First-principles data

We ran PET-OMAD-S+D3(BJ) (machine-learned potential) on monoclinic Lu2In2Se5S (space group Cm) and found that its B0 is 43 GPa.